Computed values

the gas-phase dissociative ionization e⁻ + SnMe3(NMe2) → SnMe2(NMe2) + CH3⁺ + 2 e⁻ by ωB97M-V//ωB97X-D3(BJ) (remark: not checked against measurements) -> thermochemical reaction threshold ΔE(0 K) 12.57 eV
gas-phase dissociative electron attachment e⁻ + Ta(NEt)H3 → TaH3⁻ + NEt by ωB97M-V//ωB97X-D3(BJ) (remark: not checked against measurements) -> thermochemical reaction threshold ΔE(0 K) 5.59 eV
electron-induced heterolytic cleavage InFBr2 → InBr2⁺ + F⁻ in the gas phase by r2SCAN-D4//ωB97X-D3(BJ) (remark: not checked against measurements) -> thermochemical reaction threshold ΔE(0 K) 9.04 eV
gas-phase dissociative electron attachment e⁻ + SMe → CH3⁻ + S, parent molecule: methanethiyl radical by r2SCAN-D4//ωB97X-D3(BJ) (remark: not checked against measurements) -> thermochemical reaction threshold ΔE(0 K) 3.18 eV
dissociative attachment of a free electron to WSCl4 (gas phase, products WCl4⁻ and S) by CCSD(T)//ωB97X-D3(BJ) (remark: not checked against measurements; a large triples correction) -> thermochemical reaction threshold ΔE(0 K) 1.84 eV
gas-phase dissociative electron attachment e⁻ + Ru(NMe2) → Ru + NMe2⁻ by ωB97M-V//ωB97X-D3(BJ) (remark: not checked against measurements; an atom's spin-orbit lowering may be too small) -> thermochemical reaction threshold ΔE(0 K) 1.86 eV
the gas-phase dissociative electron attachment e⁻ + MgCl(SMe) → Mg(SMe) + Cl⁻ by PBE0-D3(BJ)//ωB97X-D3(BJ) (remark: not checked against measurements) -> thermochemical reaction threshold ΔE(0 K) 1.11 eV
gas-phase electron-impact dissociative ionization e + AuCl(PH3) → Au(PH3)⁺ + Cl + 2e by B2GP-PLYP-D3(BJ)//ωB97X-D3(BJ) (remark: not checked against measurements) -> thermochemical reaction threshold ΔE(0 K) 10.96 eV
the gas-phase dissociative ionization e⁻ + SiI(NMe2)3 → SiI(NMe2)2⁺ + NMe2 + 2 e⁻ by B2GP-PLYP-D3(BJ)//ωB97X-D3(BJ) (remark: not checked against measurements) -> thermochemical reaction threshold ΔE(0 K) 9.76 eV
the gas-phase dissociative ionization e⁻ + In(OH) → In + OH⁺ + 2 e⁻ by B2GP-PLYP-D3(BJ)//ωB97X-D3(BJ) (remark: not checked against measurements) -> thermochemical reaction threshold ΔE(0 K) 16.97 eV
gas-phase dissociative ionization e⁻ + Rh(acac)3 → Rh(acac)2⁺ + acac + 2 e⁻, acac: acetylacetonato by r2SCAN-D4//ωB97X-D3(BJ) (remark: not checked against measurements; a ground state's spin is unsure) -> thermochemical reaction threshold ΔE(0 K) 10.33 eV
gas-phase dissociative electron attachment e⁻ + Pt(MeCp)Me2 → PtMe2 + MeCp⁻ by ωB97M-V//ωB97X-D3(BJ) (remark: not checked against measurements) -> thermochemical reaction threshold ΔE(0 K) 0.75 eV